* monoclinic HfO2 [P21/c], interstitial W, net spin 0 μB at charge +4 and 1 μB at charge +3: r2SCAN meta-GGA (remark: the spin is unsure; a lower electronic state was found; such values missed their lab check) full width at half maximum of the emission band at 0 K for electron capture at charge +4 0.48 eV